| Compound | Symmetry | System | Method | Mean outward shift of the defect site's first shell of neighbours [Å] | Largest shift of a host atom [Å] |
|---|---|---|---|---|---|
| Pt₂MoSi₃ | Pmc2₁ | neutral antisite Pt on the Mo sublattice, 24 atoms per supercell | PBEsol | 0.009 | 0.195 |
| SnGe₂SeTe₂ | P3m1 | neutral Ge vacancy defect (next to 6 Te), 24 atoms per supercell | rev-vdW-DF2 | -0.042 | 0.364 |